Calculated properties

| Compound | Case | Theory | Remark | Result |
|---|---|---|---|---|
| gaseous Si(CF3)⁺ | singlet, rearranged, cation of: (trifluoromethyl)silicon | ωB97X-D3(BJ) | - | Si-C distance 2.278 Å |
| CO<sub>2</sub> on Al/Ir-terminated IrAl(110) | - | optB88-vdW//rev-vdW-DF2 | the same calculation in rev-vdW-DF2 missed its lab check | adsorption energy (negative if bound) -0.55 eV; formation energy (against H2O(g), CH4(g) and H2(g)) 1.32 eV |
| reaction IrCp(CO)2* + O* → Ir(cyclo[CCHCHCHCH])(CO)2* + OH* on Ir(211) | - | harmonic transition-state theory on rev-vdW-DF2 | this method missed its lab check on barriers; a pose with a barely broken bond is lower | log10 of the forward rate constant in s⁻¹ (200 °C, per site at unit coverages) -8.4; log10 of the forward rate constant in s⁻¹ (300 °C, per site at unit coverages) -4.7; log10 of the forward rate constant in s⁻¹ (400 °C, per site at unit coverages) -2.0 |
| gas-phase reaction Ge(vinyl)4 → GeH(vinyl)3 + C2H2 | - | transition-state theory on PBE0-D3(BJ) | not checked against measurements; a lower saddle may have been missed | log10 of the high-pressure rate constant in s⁻¹ (200 °C) -25.7; log10 of the high-pressure rate constant in s⁻¹ (300 °C) -18.8; log10 of the high-pressure rate constant in s⁻¹ (400 °C) -14.0 |
| amorphous SiO<sub>2</sub> film surface with an areal OH density of 4.1/nm² | reaction O-[C3H9Si]* + Ta(NMe2)5 → O-Ta(NMe2)4* + [C3H9Si]NMe2 (Ta(NMe2)5 = pentakis(dimethylamido)tantalum) at a full inhibitor layer of (dimethylamino)trimethylsilane (bound by SiMe3(NMe2) + H* → SiC3H9* + C2H7N; 2.8 per nm²), less one molecule per cell,, surface cell area 1.45 nm² | rev-vdW-DF2//r²SCAN+rVV10 | not checked against measurements; one patch of a glass that a learned potential made; the slab has a lower form | reaction energy (from the separated reactants to the adsorbed products) -0.33 eV; reaction energy (from the separated reactants to the separated products) 0.15 eV |
| (110) surface of tungsten carrying 0.9 Cl per nm² on the terrace | etch step *WO2 + *Cl → WO2Cl(g) (the W is an adatom, and takes Cl from the terrace), 1.13 nm² supercell | rev-vdW-DF2//r²SCAN+rVV10 | not checked against measurements | reaction energy (to the adsorbed products, before desorption) 0.69 eV; reaction energy (to the adsorbed product in its lowest form found) 0.63 eV |
| freestanding (010)-oriented HfO<sub>2</sub> thin film 8 cation layers thick, cut from the ferroelectric orthorhombic Pca2_1 phase | clean slab with relaxed in-plane lattice vectors, areas from the initial (as-cut) cell, polar axis along [001] | r²SCAN+rVV10 | not checked against measurements | mean bond length in cation layer 1 (counted from the surface, mean of both faces) 2.075 Å; mean bond length in cation layer 2 (counted from the surface, mean of both faces) 2.128 Å; mean bond length in cation layer 3 (counted from the surface, mean of both faces) 2.136 Å; mean bond length in cation layer 4 (counted from the surface, mean of both faces) 2.132 Å |
| an isolated pair of neutral V and Os atoms | lowest electronic state found, head-on collision, by centre-of-mass energy | scalar-relativistic r²SCAN | not checked against measurements; r2SCAN's free V atom has a configuration that isn't the lowest in CCSD(T); lacks spin-orbit coupling, which matters here | distance of closest approach (at 1 eV) 1.535 Å; distance of closest approach (at 3 eV) 1.491 Å; distance of closest approach (at 10 eV) 1.391 Å; distance of closest approach (at 30 eV) 1.246 Å; distance of closest approach (at 100 eV) 1.042 Å |